Relaxed structures from a DFT study of Co substituting for Cu at the coincidence interface of Al-terminated θ-CuAl2(001) with two sheets of graphene

They can include metastable forms and reference structures, such as a clean host or a free molecule. Learned potentials proposed many of the starting structures, and made any amorphous part.

A periodic cell (Al64CoCu31), relaxed in r2SCAN+rVV10:
96
Lattice="11.9776 0 0 0 11.9776 0 0 0 9.5793" pbc="T T T"
Al 1.976 0.921 0.039
Al 5.038 2.046 0.001
Al 11.059 1.98 0.038
Al 9.933 5.035 0
Al 2.044 6.942 0.001
Al 5.027 8.03 -0.001
Al 6.94 9.932 0
Al 0.919 10 0.041
Al 10 11.059 0.037
Co 0 0.002 1.194
Cu 5.99 -0.001 1.197
Cu 2.991 2.992 1.196
Cu 8.984 2.992 1.197
Cu 0.001 5.989 1.197
Cu 5.989 5.989 1.197
Cu 2.991 8.986 1.197
Cu 8.985 8.987 1.196
Al 10.002 0.92 2.349
Al 3.951 0.949 2.399
Al 0.917 1.979 2.352
Al 6.941 2.045 2.395
Al 5.026 3.949 2.394
Al 11.027 3.951 2.398
Al 2.045 5.037 2.394
Al 8.03 5.027 2.395
Al 9.931 6.941 2.392
Al 3.948 6.951 2.395
Al 0.948 8.03 2.398
Al 6.951 8.03 2.395
Al 5.037 9.932 2.394
Al 11.057 10.002 2.351
Al 8.03 11.031 2.399
Al 1.98 11.06 2.353
Cu 5.989 0 3.592
Cu 11.976 0.001 3.622
Cu 2.973 2.985 3.582
Cu 8.994 2.972 3.582
Cu 5.988 5.989 3.592
Cu 11.976 5.99 3.592
Cu 2.985 9.004 3.583
Cu 9.005 8.994 3.582
Al 2.045 0.958 4.793
Al 8.027 0.955 4.79
Al 5.035 2.046 4.787
Al 11.021 2.048 4.795
Al 0.954 3.948 4.787
Al 6.945 3.944 4.787
Al 3.945 5.03 4.787
Al 9.932 5.035 4.786
Al 2.045 6.943 4.785
Al 8.033 6.947 4.787
Al 5.032 8.034 4.788
Al 11.022 8.029 4.789
Al 0.955 9.93 4.793
Al 6.941 9.932 4.785
Al 3.949 11.022 4.787
Al 9.931 11.02 4.795
Cu 0 -0.001 5.984
Cu 5.989 -0.001 5.987
Cu 2.994 2.995 5.986
Cu 8.982 2.995 5.986
Cu 0.001 5.988 5.986
Cu 5.989 5.989 5.986
Cu 2.993 8.984 5.987
Cu 8.982 8.983 5.986
Al 3.948 0.955 7.185
Al 9.93 0.957 7.175
Al 0.956 2.046 7.175
Al 6.941 2.045 7.188
Al 5.031 3.945 7.186
Al 11.022 3.948 7.184
Al 2.046 5.035 7.187
Al 8.032 5.031 7.186
Al 3.943 6.946 7.186
Al 9.932 6.941 7.185
Al 0.956 8.028 7.185
Al 6.947 8.033 7.185
Al 5.035 9.933 7.188
Al 11.021 9.93 7.175
Al 2.045 11.02 7.175
Al 8.028 11.022 7.186
Cu 11.976 0 8.346
Cu 5.987 0 8.382
Cu 2.984 2.972 8.389
Cu 9.005 2.984 8.389
Cu -0.001 5.988 8.381
Cu 5.987 5.99 8.381
Cu 2.974 8.994 8.389
Cu 8.995 9.003 8.389
Al 8.027 0.949 9.574
Al 0.948 3.949 9.575
Al 6.949 3.947 9.577
Al 3.948 5.027 9.577
Al 8.029 6.951 9.578
Al 11.03 8.029 9.574
Al 3.949 11.029 9.575

A periodic cell (Al60C80CoCu29), relaxed in r2SCAN+rVV10 with the first 58 atoms held:
170
Lattice="5.9905 5.9905 0 -11.981 5.9905 0 -0.4196 -0.4196 19.7198" pbc="T T T"
C -1.664 1.918 14.944
C -3.055 2.309 14.935
C 0.729 2.502 14.941
C -0.66 2.914 14.92
C -5.859 3.106 14.927
C -7.25 3.51 14.918
C -1.061 4.307 14.917
C -2.451 4.716 14.936
C -7.655 4.902 14.927
C -9.041 5.315 14.938
C -0.06 5.302 14.94
C -5.254 5.507 14.93
C 3.722 5.499 14.941
C 2.335 5.91 14.925
C -2.864 6.102 14.932
C -4.254 6.506 14.918
C -9.45 6.704 14.92
C -10.842 7.105 14.925
C 1.934 7.302 14.92
C -8.452 7.706 14.935
C 0.545 7.71 14.938
C -4.659 7.897 14.932
C -6.044 8.309 14.936
C -2.257 8.504 14.942
C -8.843 9.097 14.944
C -6.454 9.7 14.917
C -7.846 10.1 14.92
C -5.459 10.701 14.94
C -1.261 0.516 14.996
C 1.737 3.51 14.996
C -3.456 3.708 14.985
C -4.858 4.113 14.963
C 1.332 4.911 14.953
C -6.648 5.902 14.963
C -11.84 6.102 14.953
C -0.46 6.701 14.998
C -1.862 7.109 14.981
C -7.053 7.305 14.985
C -3.652 8.898 14.981
C -4.059 10.301 14.998
Cu -1.098 0.675 17.244
Cu 1.895 3.673 17.244
Cu -3.961 3.789 17.232
Cu -6.971 6.799 17.232
Cu -0.973 6.787 17.231
Cu -3.974 9.788 17.231
Al -3.086 1.701 18.49
Al -6.033 2.825 18.484
Al -0.11 2.755 18.494
Al -7.935 4.728 18.484
Al -1.942 4.727 18.487
Al 3.975 4.66 18.494
Al -10.982 5.792 18.486
Al -4.933 5.828 18.483
Al 1.022 5.769 18.486
Al -9.06 7.675 18.49
Al -3.03 7.73 18.478
Al -6.034 8.819 18.487
Al 1.43 2.112 1.118
Al -1.545 3.213 1.101
Al -5.632 5.134 1.095
Al 0.342 5.121 1.111
Al -8.629 6.237 1.092
Al -2.632 6.229 1.105
Al 3.33 6.206 1.115
Al -4.532 8.119 1.092
Al 1.46 8.121 1.1
Al -7.542 9.215 1.108
Al -1.529 9.222 1.095
Al -5.647 11.111 1.099
Cu -0.613 1.173 2.305
Cu -3.584 4.175 2.28
Cu 2.387 4.166 2.3
Cu -6.584 7.176 2.289
Cu -0.584 7.17 2.289
Cu -3.588 10.172 2.263
Al -2.626 8.128 3.443
Al -2.627 2.137 3.488
Al -5.622 3.212 3.482
Al 0.364 3.201 3.506
Al -1.554 5.138 3.483
Al 4.422 5.138 3.507
Al -7.539 5.152 3.455
Al -10.551 6.215 3.457
Al -4.559 6.205 3.481
Al 1.433 6.206 3.489
Al -8.616 8.136 3.497
Al -5.633 9.2 3.456
Cu -3.59 10.165 4.622
Cu -0.587 1.163 4.716
Cu -3.587 4.169 4.673
Cu 2.389 4.18 4.701
Cu -6.586 7.173 4.704
Cu -0.609 7.185 4.691
Al -5.628 5.133 5.846
Al -8.66 6.187 5.843
Al -2.655 6.224 5.831
Al -4.517 8.154 5.836
Al -1.572 9.261 5.83
Al -5.605 11.07 5.847
Al -4.541 2.132 5.85
Al 1.453 2.13 5.878
Al -1.539 3.224 5.854
Al 0.339 5.136 5.858
Al 3.355 6.21 5.883
Al -7.55 9.206 5.868
Co -3.585 10.158 7.028
Cu -3.584 4.177 7.125
Cu -0.609 7.202 7.137
Cu -0.58 1.163 7.18
Cu 2.386 4.175 7.171
Cu -6.585 7.167 7.161
Al -2.717 8.209 8.044
Al -2.678 2.102 8.102
Al -5.674 3.31 8.084
Al 0.269 3.296 8.1
Al 4.514 5.019 8.098
Al -7.633 5.061 8.06
Al -1.559 5.164 8.125
Al -10.448 6.1 8.074
Al -4.478 6.255 8.087
Al 1.462 6.268 8.107
Al -8.698 8.063 8.107
Al -5.515 9.257 8.077
C -1.228 0.632 11.617
C -2.62 1.035 11.617
C 1.167 1.232 11.61
C -0.225 1.636 11.615
C 2.17 2.235 11.614
C -3.025 2.429 11.609
C -4.419 2.834 11.61
C -0.629 3.028 11.615
C -2.022 3.432 11.61
C -7.218 3.628 11.622
C 1.767 3.627 11.619
C -8.611 4.031 11.614
C 0.374 4.032 11.617
C -4.823 4.227 11.619
C 4.163 4.226 11.613
C -6.215 4.631 11.625
C 2.771 4.631 11.617
C -2.427 4.825 11.607
C -3.82 5.23 11.615
C 5.167 5.23 11.612
C -9.015 5.424 11.605
C -0.03 5.424 11.612
C -10.409 5.829 11.601
C -1.423 5.829 11.607
C -6.619 6.023 11.618
C 2.367 6.023 11.614
C -8.012 6.427 11.608
C 0.974 6.427 11.607
C -4.224 6.622 11.617
C -5.616 7.026 11.613
C -1.827 7.223 11.616
C -3.22 7.626 11.619
C -8.417 7.821 11.607
C 0.569 7.821 11.608
C -0.824 8.226 11.616
C -6.021 8.419 11.604
C -7.413 8.824 11.608
C -3.623 9.018 11.613
C -5.017 9.423 11.602
C -5.422 10.816 11.605
Cu -1.042 0.733 19.618
Cu 1.952 3.729 19.623
Cu -3.998 3.767 19.606
Cu -6.995 6.764 19.605
Cu -1.004 6.76 19.606
Cu -3.997 9.756 19.601

A periodic cell (Al60C80CoCu29), relaxed in r2SCAN+rVV10 with the first 58 atoms held:
170
Lattice="5.9905 5.9905 0 -11.981 5.9905 0 -0.4196 -0.4196 19.7198" pbc="T T T"
C -1.664 1.918 14.944
C -3.055 2.309 14.935
C 0.729 2.502 14.941
C -0.66 2.914 14.92
C -5.859 3.106 14.927
C -7.25 3.51 14.918
C -1.061 4.307 14.917
C -2.451 4.716 14.936
C -7.655 4.902 14.927
C -9.041 5.315 14.938
C -0.06 5.302 14.94
C -5.254 5.507 14.93
C 3.722 5.499 14.941
C 2.335 5.91 14.925
C -2.864 6.102 14.932
C -4.254 6.506 14.918
C -9.45 6.704 14.92
C -10.842 7.105 14.925
C 1.934 7.302 14.92
C -8.452 7.706 14.935
C 0.545 7.71 14.938
C -4.659 7.897 14.932
C -6.044 8.309 14.936
C -2.257 8.504 14.942
C -8.843 9.097 14.944
C -6.454 9.7 14.917
C -7.846 10.1 14.92
C -5.459 10.701 14.94
C -1.261 0.516 14.996
C 1.737 3.51 14.996
C -3.456 3.708 14.985
C -4.858 4.113 14.963
C 1.332 4.911 14.953
C -6.648 5.902 14.963
C -11.84 6.102 14.953
C -0.46 6.701 14.998
C -1.862 7.109 14.981
C -7.053 7.305 14.985
C -3.652 8.898 14.981
C -4.059 10.301 14.998
Cu -1.098 0.675 17.244
Cu 1.895 3.673 17.244
Cu -3.961 3.789 17.232
Cu -6.971 6.799 17.232
Cu -0.973 6.787 17.231
Cu -3.974 9.788 17.231
Al -3.086 1.701 18.49
Al -6.033 2.825 18.484
Al -0.11 2.755 18.494
Al -7.935 4.728 18.484
Al -1.942 4.727 18.487
Al 3.975 4.66 18.494
Al -10.982 5.792 18.486
Al -4.933 5.828 18.483
Al 1.022 5.769 18.486
Al -9.06 7.675 18.49
Al -3.03 7.73 18.478
Al -6.034 8.819 18.487
Al 1.433 2.115 1.118
Al -1.547 3.216 1.101
Al -5.625 5.131 1.077
Al 0.344 5.12 1.111
Al -8.636 6.229 1.091
Al -2.636 6.226 1.105
Al 3.327 6.205 1.114
Al -4.524 8.127 1.092
Al 1.462 8.123 1.1
Al -7.549 9.218 1.089
Al -1.532 9.229 1.113
Al -5.645 11.104 1.117
Cu -0.612 1.173 2.299
Cu -3.583 4.173 2.286
Cu 2.386 4.169 2.304
Cu -6.583 7.176 2.259
Cu -0.587 7.171 2.284
Cu -3.589 10.173 2.292
Al -4.545 6.207 3.441
Al -2.634 2.147 3.488
Al -5.617 3.214 3.482
Al 0.363 3.202 3.506
Al -7.555 5.135 3.454
Al -1.553 5.139 3.484
Al 4.417 5.137 3.506
Al -10.552 6.203 3.497
Al 1.44 6.2 3.488
Al -8.629 8.135 3.456
Al -2.624 8.143 3.484
Al -5.618 9.218 3.455
Cu -6.585 7.174 4.619
Cu -0.607 1.182 4.701
Cu -3.604 4.19 4.689
Cu 2.407 4.161 4.715
Cu -0.59 7.171 4.677
Cu -3.59 10.168 4.706
Al -5.686 5.158 5.825
Al -2.646 6.232 5.833
Al -8.598 6.25 5.84
Al -4.574 8.098 5.837
Al -7.49 9.184 5.844
Al -4.544 2.132 5.852
Al 1.447 2.125 5.876
Al -1.551 3.237 5.855
Al 0.35 5.124 5.857
Al 3.354 6.211 5.881
Al -1.55 9.208 5.853
Al -5.628 11.13 5.869
Co -6.58 7.17 7.026
Cu -3.619 4.188 7.133
Cu -0.6 7.168 7.133
Cu -0.594 1.194 7.172
Cu 2.417 4.162 7.176
Cu -3.587 10.165 7.162
Al -4.639 6.283 8.047
Al -2.693 2.116 8.103
Al -5.722 3.274 8.083
Al 0.29 3.307 8.101
Al -1.578 5.136 8.122
Al 4.551 5.06 8.097
Al -7.474 5.232 8.063
Al -10.471 6.282 8.109
Al 1.476 6.252 8.108
Al -8.518 8.044 8.07
Al -2.692 8.05 8.085
Al -5.679 9.099 8.075
C -1.276 0.598 11.619
C -2.668 1.001 11.617
C 1.119 1.198 11.611
C -0.273 1.602 11.617
C 2.122 2.201 11.612
C -3.073 2.394 11.609
C -4.467 2.8 11.608
C -0.677 2.994 11.615
C -2.07 3.398 11.61
C -7.267 3.593 11.622
C 1.719 3.593 11.617
C -8.659 3.997 11.616
C 0.326 3.998 11.616
C -4.871 4.192 11.616
C 4.115 4.192 11.61
C -6.264 4.596 11.622
C 2.723 4.596 11.614
C -2.475 4.791 11.606
C -3.868 5.196 11.611
C 5.119 5.196 11.613
C -9.063 5.39 11.606
C -0.078 5.39 11.612
C -10.457 5.795 11.604
C -1.471 5.795 11.607
C -6.668 5.989 11.613
C 2.319 5.989 11.613
C -8.061 6.393 11.604
C 0.925 6.393 11.606
C -4.272 6.588 11.615
C -5.664 6.992 11.609
C -1.876 7.188 11.617
C -3.268 7.592 11.62
C -8.466 7.787 11.602
C 0.52 7.787 11.608
C -0.872 8.191 11.616
C -6.069 8.385 11.602
C -7.462 8.79 11.603
C -3.672 8.984 11.616
C -5.065 9.389 11.605
C -5.47 10.782 11.609
Cu -1.04 0.73 19.622
Cu 1.949 3.731 19.619
Cu -3.995 3.766 19.602
Cu -6.995 6.764 19.596
Cu -1.006 6.764 19.61
Cu -3.997 9.756 19.61

A periodic cell (Al60C80CoCu29), relaxed in r2SCAN+rVV10 with the first 58 atoms held:
170
Lattice="5.9905 5.9905 0 -11.981 5.9905 0 -0.4196 -0.4196 19.7198" pbc="T T T"
C -1.664 1.918 14.944
C -3.055 2.309 14.935
C 0.729 2.502 14.941
C -0.66 2.914 14.92
C -5.859 3.106 14.927
C -7.25 3.51 14.918
C -1.061 4.307 14.917
C -2.451 4.716 14.936
C -7.655 4.902 14.927
C -9.041 5.315 14.938
C -0.06 5.302 14.94
C -5.254 5.507 14.93
C 3.722 5.499 14.941
C 2.335 5.91 14.925
C -2.864 6.102 14.932
C -4.254 6.506 14.918
C -9.45 6.704 14.92
C -10.842 7.105 14.925
C 1.934 7.302 14.92
C -8.452 7.706 14.935
C 0.545 7.71 14.938
C -4.659 7.897 14.932
C -6.044 8.309 14.936
C -2.257 8.504 14.942
C -8.843 9.097 14.944
C -6.454 9.7 14.917
C -7.846 10.1 14.92
C -5.459 10.701 14.94
C -1.261 0.516 14.996
C 1.737 3.51 14.996
C -3.456 3.708 14.985
C -4.858 4.113 14.963
C 1.332 4.911 14.953
C -6.648 5.902 14.963
C -11.84 6.102 14.953
C -0.46 6.701 14.998
C -1.862 7.109 14.981
C -7.053 7.305 14.985
C -3.652 8.898 14.981
C -4.059 10.301 14.998
Cu -1.098 0.675 17.244
Cu 1.895 3.673 17.244
Cu -3.961 3.789 17.232
Cu -6.971 6.799 17.232
Cu -0.973 6.787 17.231
Cu -3.974 9.788 17.231
Al -3.086 1.701 18.49
Al -6.033 2.825 18.484
Al -0.11 2.755 18.494
Al -7.935 4.728 18.484
Al -1.942 4.727 18.487
Al 3.975 4.66 18.494
Al -10.982 5.792 18.486
Al -4.933 5.828 18.483
Al 1.022 5.769 18.486
Al -9.06 7.675 18.49
Al -3.03 7.73 18.478
Al -6.034 8.819 18.487
Al 1.442 2.11 1.102
Al -1.552 3.22 1.089
Al -5.628 5.133 1.089
Al 0.34 5.119 1.116
Al -8.627 6.224 1.105
Al -2.639 6.231 1.102
Al 3.321 6.206 1.102
Al -4.527 8.125 1.101
Al 1.457 8.129 1.105
Al -7.542 9.215 1.106
Al -1.534 9.227 1.108
Al -5.637 11.101 1.099
Cu -0.609 1.169 2.273
Cu -3.591 4.184 2.288
Cu 2.389 4.163 2.301
Cu -6.579 7.172 2.281
Cu -0.594 7.176 2.286
Cu -3.584 10.166 2.292
Al -2.639 2.144 3.453
Al -5.621 3.213 3.487
Al 0.366 3.212 3.468
Al -7.547 5.143 3.486
Al -1.56 5.141 3.487
Al 4.415 5.123 3.469
Al -10.54 6.205 3.454
Al -4.549 6.205 3.476
Al 1.432 6.197 3.494
Al -8.617 8.137 3.493
Al -2.63 8.141 3.48
Al -5.618 9.205 3.485
Cu -0.6 1.175 4.635
Cu -3.577 4.163 4.693
Cu 2.394 4.172 4.717
Cu -6.579 7.169 4.676
Cu -0.604 7.176 4.682
Cu -3.603 10.179 4.697
Al -4.536 2.117 5.845
Al -1.502 3.19 5.843
Al -5.636 5.117 5.838
Al -8.637 6.233 5.845
Al -1.547 9.226 5.85
Al -5.679 11.149 5.846
Al 1.409 2.107 5.858
Al 0.354 5.138 5.864
Al -2.64 6.216 5.852
Al 3.384 6.238 5.859
Al -4.545 8.125 5.852
Al -7.54 9.207 5.86
Co -0.598 1.18 7.05
Cu -3.569 4.16 7.139
Cu -6.587 7.161 7.133
Cu -0.599 7.186 7.139
Cu -3.61 10.18 7.147
Cu 2.399 4.176 7.18
Al -2.557 2.053 8.062
Al 0.274 3.143 8.069
Al -5.648 3.262 8.098
Al -7.517 5.096 8.099
Al -1.478 5.098 8.099
Al 4.523 5.209 8.072
Al -4.513 6.229 8.092
Al -10.623 6.295 8.069
Al 1.481 6.285 8.108
Al -8.67 8.055 8.103
Al -2.696 8.086 8.084
Al -5.705 9.245 8.099
C -1.322 0.576 11.614
C 1.074 1.175 11.609
C -0.318 1.579 11.613
C 2.077 2.178 11.613
C -3.119 2.372 11.605
C -4.512 2.777 11.606
C -0.723 2.971 11.611
C -2.115 3.376 11.606
C -7.312 3.571 11.623
C 1.674 3.571 11.616
C 0.281 3.975 11.614
C -4.917 4.17 11.616
C 4.069 4.17 11.61
C -6.309 4.574 11.625
C 2.677 4.574 11.613
C -2.52 4.768 11.605
C -3.913 5.173 11.612
C 5.073 5.173 11.609
C -9.109 5.367 11.606
C -0.123 5.367 11.61
C -10.502 5.772 11.601
C -1.516 5.772 11.606
C -6.713 5.966 11.617
C 2.274 5.966 11.611
C -8.106 6.37 11.608
C 0.88 6.371 11.605
C -4.317 6.566 11.617
C -5.71 6.97 11.613
C 3.276 6.969 11.612
C -1.921 7.166 11.617
C -3.314 7.569 11.622
C -8.511 7.764 11.606
C 0.475 7.764 11.607
C -0.918 8.169 11.617
C -6.114 8.363 11.605
C -7.507 8.768 11.606
C -3.717 8.962 11.616
C -5.111 9.367 11.604
C -2.714 9.965 11.616
C -5.515 10.759 11.606
Cu -1.042 0.731 19.611
Cu 1.951 3.73 19.62
Cu -4 3.767 19.603
Cu -6.995 6.764 19.605
Cu -1.004 6.762 19.611
Cu -3.995 9.755 19.607

A slab (Al60C80CoCu29), relaxed in r2SCAN+rVV10 with the first 58 atoms held:
170
Lattice="5.9905 5.9905 0 -11.981 5.9905 0 0 0 29.23" pbc="T T F"
C -1.664 1.918 9.841
C -3.055 2.309 9.832
C 0.729 2.502 9.838
C -0.66 2.914 9.816
C -5.859 3.106 9.823
C -1.061 4.307 9.814
C -2.451 4.716 9.832
C -7.655 4.902 9.823
C 1.332 4.911 9.85
C -9.041 5.315 9.835
C -0.06 5.302 9.836
C -5.254 5.507 9.826
C 3.722 5.499 9.838
C 2.335 5.91 9.822
C -11.84 6.102 9.85
C -2.864 6.102 9.829
C -4.254 6.506 9.815
C -9.45 6.704 9.817
C -10.842 7.105 9.822
C 1.934 7.302 9.817
C -8.452 7.706 9.832
C 0.545 7.71 9.835
C -4.659 7.897 9.829
C -6.044 8.309 9.832
C -2.257 8.504 9.838
C -8.843 9.097 9.841
C -1.26 9.5 9.814
C -6.454 9.7 9.814
C -7.846 10.1 9.816
C -5.459 10.701 9.836
C 1.737 3.51 9.893
C -3.456 3.708 9.882
C -4.858 4.113 9.86
C -6.648 5.902 9.86
C 4.729 6.506 9.893
C -0.46 6.701 9.895
C -1.862 7.109 9.878
C -7.053 7.305 9.882
C -3.652 8.898 9.878
C -4.059 10.301 9.895
Cu -1.098 0.675 12.141
Cu 1.895 3.673 12.141
Cu -3.961 3.789 12.129
Cu -6.971 6.799 12.129
Cu -0.973 6.787 12.128
Cu -3.974 9.788 12.128
Al -3.086 1.701 13.387
Al -0.11 2.755 13.391
Al -7.935 4.728 13.38
Al -1.942 4.727 13.384
Al 3.975 4.66 13.391
Al -10.982 5.792 13.383
Al -4.933 5.828 13.38
Al 1.022 5.769 13.383
Al -9.06 7.675 13.387
Al -3.03 7.73 13.375
Al -6.034 8.819 13.384
Al -0.043 8.815 13.38
C -0.139 1.541 6.484
C -2.939 2.336 6.484
C -4.332 2.739 6.485
C -0.543 2.934 6.484
C -1.936 3.338 6.483
C 1.853 3.534 6.486
C 0.46 3.937 6.485
C -4.736 4.133 6.485
C -6.13 4.536 6.485
C 2.856 4.536 6.484
C -2.34 4.732 6.484
C -3.733 5.135 6.484
C -8.929 5.331 6.484
C 0.056 5.331 6.485
C -10.323 5.734 6.484
C -1.337 5.734 6.486
C -6.533 5.93 6.485
C 2.453 5.93 6.484
C -7.926 6.333 6.485
C 1.059 6.333 6.484
C -4.137 6.529 6.484
C 4.849 6.529 6.486
C -5.53 6.932 6.484
C 3.455 6.932 6.485
C -10.726 7.128 6.484
C -1.741 7.128 6.487
C -3.134 7.531 6.486
C -8.33 7.727 6.485
C 0.655 7.727 6.484
C -9.724 8.13 6.485
C -0.738 8.13 6.485
C -5.934 8.326 6.484
C -7.327 8.729 6.484
C -3.538 8.925 6.486
C -4.931 9.328 6.486
C -1.142 9.524 6.484
C -2.535 9.927 6.485
C -7.731 10.123 6.484
C -5.335 10.722 6.485
C -6.728 11.126 6.485
Cu -1.04 0.731 14.517
Cu 1.949 3.73 14.514
Cu -3.996 3.766 14.501
Cu -6.995 6.763 14.494
Cu -1.006 6.764 14.509
Cu -3.997 9.755 14.507
Al 1.015 1.694 15.723
Al -1.968 2.796 15.708
Al -6.045 4.711 15.687
Al -0.077 4.702 15.718
Al -9.053 5.807 15.7
Al -3.054 5.804 15.716
Al 2.906 5.787 15.718
Al -4.944 7.705 15.7
Al 1.039 7.705 15.71
Al -7.966 8.795 15.696
Al -1.95 8.807 15.722
Al -6.064 10.684 15.721
Cu -1.03 0.752 16.91
Cu 1.966 3.748 16.916
Cu -4.004 3.753 16.907
Cu -7.001 6.753 16.879
Cu -1.008 6.751 16.906
Cu -4.007 9.749 16.909
Al -3.053 1.728 18.101
Al -0.058 2.783 18.112
Al -7.974 4.713 18.074
Al -1.978 4.722 18.106
Al 3.999 4.714 18.111
Al -10.973 5.778 18.107
Al -4.968 5.784 18.065
Al 1.018 5.777 18.102
Al -9.044 7.714 18.07
Al -3.04 7.721 18.105
Al -6.032 8.79 18.074
Al -0.044 8.781 18.105
Cu -7.005 6.751 19.241
Cu -1.025 0.759 19.305
Cu 1.988 3.739 19.321
Cu -4.023 3.768 19.314
Cu -1.008 6.747 19.302
Cu -4.009 9.745 19.322
Al 1.032 1.696 20.48
Al -1.967 2.811 20.475
Al -6.105 4.736 20.46
Al -0.066 4.697 20.481
Al -9.018 5.823 20.466
Al -3.065 5.811 20.475
Al 2.932 5.793 20.49
Al -4.993 7.675 20.466
Al 1.026 7.706 20.486
Al -7.91 8.762 20.464
Al -1.971 8.783 20.486
Al -6.05 10.704 20.486
Co -7.006 6.749 21.649
Cu -1.015 0.769 21.759
Cu 2.001 3.74 21.767
Cu -4.035 3.769 21.758
Cu -1.015 6.739 21.757
Cu -4.011 9.743 21.773
Al -3.097 1.695 22.719
Al -0.085 2.837 22.726
Al -1.955 4.674 22.725
Al 4.114 4.657 22.716
Al -7.896 4.805 22.683
Al 1.073 5.825 22.717
Al -10.91 5.851 22.728
Al -5.055 5.875 22.671
Al -8.96 7.62 22.672
Al -3.103 7.641 22.725
Al -6.116 8.692 22.683
Al -0.154 8.841 22.714

A slab (Al60C80Cu30), relaxed in r2SCAN+rVV10 with the first 58 atoms held:
170
Lattice="5.9905 5.9905 0 -11.981 5.9905 0 0 0 29.23" pbc="T T F"
C -1.664 1.918 9.841
C -3.055 2.309 9.832
C 0.729 2.502 9.838
C -0.66 2.914 9.816
C -5.859 3.106 9.823
C -1.061 4.307 9.814
C -2.451 4.716 9.832
C -7.655 4.902 9.823
C 1.332 4.911 9.85
C -9.041 5.315 9.835
C -0.06 5.302 9.836
C -5.254 5.507 9.826
C 3.722 5.499 9.838
C 2.335 5.91 9.822
C -11.84 6.102 9.85
C -2.864 6.102 9.829
C -4.254 6.506 9.815
C -9.45 6.704 9.817
C -10.842 7.105 9.822
C 1.934 7.302 9.817
C -8.452 7.706 9.832
C 0.545 7.71 9.835
C -4.659 7.897 9.829
C -6.044 8.309 9.832
C -2.257 8.504 9.838
C -8.843 9.097 9.841
C -1.26 9.5 9.814
C -6.454 9.7 9.814
C -7.846 10.1 9.816
C -5.459 10.701 9.836
C 1.737 3.51 9.893
C -3.456 3.708 9.882
C -4.858 4.113 9.86
C -6.648 5.902 9.86
C 4.729 6.506 9.893
C -0.46 6.701 9.895
C -1.862 7.109 9.878
C -7.053 7.305 9.882
C -3.652 8.898 9.878
C -4.059 10.301 9.895
Cu -1.098 0.675 12.141
Cu 1.895 3.673 12.141
Cu -3.961 3.789 12.129
Cu -6.971 6.799 12.129
Cu -0.973 6.787 12.128
Cu -3.974 9.788 12.128
Al -3.086 1.701 13.387
Al -0.11 2.755 13.391
Al -7.935 4.728 13.38
Al -1.942 4.727 13.384
Al 3.975 4.66 13.391
Al -10.982 5.792 13.383
Al -4.933 5.828 13.38
Al 1.022 5.769 13.383
Al -9.06 7.675 13.387
Al -3.03 7.73 13.375
Al -6.034 8.819 13.384
Al -0.043 8.815 13.38
C 1.045 1.221 6.446
C -0.348 1.625 6.447
C 2.048 2.224 6.447
C -3.148 2.42 6.447
C -4.541 2.823 6.447
C -0.752 3.019 6.446
C -2.145 3.422 6.446
C 1.644 3.618 6.448
C 0.251 4.021 6.447
C -4.945 4.217 6.447
C 4.041 4.217 6.446
C -6.338 4.62 6.447
C 2.648 4.62 6.447
C -2.549 4.816 6.446
C -3.942 5.22 6.446
C 5.044 5.219 6.447
C -9.138 5.415 6.446
C -0.153 5.415 6.447
C -10.531 5.819 6.446
C -1.546 5.818 6.447
C -6.742 6.014 6.447
C 2.244 6.014 6.446
C -8.135 6.418 6.446
C 0.85 6.418 6.446
C -4.346 6.613 6.446
C 4.64 6.613 6.448
C -5.739 7.017 6.447
C 3.246 7.016 6.447
C -1.95 7.212 6.448
C -3.343 7.615 6.448
C -8.539 7.811 6.446
C 0.446 7.811 6.446
C -0.947 8.215 6.447
C -6.143 8.41 6.446
C -7.536 8.814 6.445
C -3.747 9.009 6.448
C -5.14 9.413 6.447
C -1.351 9.608 6.446
C -2.744 10.012 6.447
C -5.544 10.806 6.447
Cu -1.041 0.731 14.517
Cu 1.951 3.73 14.519
Cu -3.998 3.766 14.506
Cu -6.995 6.763 14.505
Cu -1.006 6.763 14.509
Cu -3.997 9.755 14.511
Al 1.017 1.689 15.717
Al -1.968 2.795 15.707
Al -6.048 4.716 15.697
Al -0.078 4.703 15.716
Al -9.045 5.806 15.711
Al -3.056 5.81 15.71
Al 2.909 5.786 15.717
Al -4.952 7.706 15.711
Al 1.036 7.706 15.71
Al -7.963 8.79 15.707
Al -1.953 8.805 15.715
Al -6.061 10.685 15.715
Cu -1.027 0.75 16.913
Cu 1.97 3.743 16.915
Cu -4.008 3.759 16.907
Cu -7.002 6.753 16.909
Cu -1.012 6.754 16.909
Cu -4.007 9.749 16.912
Al -3.049 1.725 18.091
Al -0.058 2.782 18.099
Al -7.972 4.725 18.099
Al -1.98 4.722 18.094
Al 4.003 4.711 18.098
Al -10.971 5.782 18.093
Al -4.978 5.785 18.09
Al 1.012 5.78 18.092
Al -9.034 7.712 18.094
Al -3.043 7.718 18.09
Al -6.036 8.778 18.098
Al -0.05 8.784 18.093
Cu -1.02 0.755 19.307
Cu -4.011 3.756 19.303
Cu 1.975 3.751 19.31
Cu -7.006 6.751 19.31
Cu -1.015 6.751 19.304
Cu -4.01 9.745 19.311
Al 1.029 1.704 20.476
Al -1.961 2.807 20.468
Al -6.062 4.702 20.471
Al -0.074 4.701 20.473
Al -9.054 5.802 20.48
Al -3.064 5.803 20.471
Al 2.924 5.801 20.473
Al -4.959 7.696 20.479
Al 1.033 7.697 20.469
Al -7.953 8.797 20.476
Al -1.96 8.795 20.474
Al -6.062 10.692 20.473
Cu -4.012 3.754 21.747
Cu -1.017 0.761 21.752
Cu 1.978 3.755 21.755
Cu -7.008 6.749 21.76
Cu -1.016 6.746 21.75
Cu -4.011 9.743 21.759
Al -3.09 1.686 22.715
Al -0.098 2.833 22.719
Al -7.917 4.665 22.716
Al -1.94 4.676 22.718
Al 4.048 4.686 22.724
Al -10.926 5.822 22.721
Al -4.929 5.823 22.717
Al 1.063 5.831 22.713
Al -9.09 7.67 22.717
Al -3.091 7.668 22.718
Al -6.094 8.831 22.717
Al -0.086 8.811 22.722
